According to HSE, KSnP (space group P3m1) has a theoretical minimum vertical gap between the valence and conduction bands of 1.53 eV.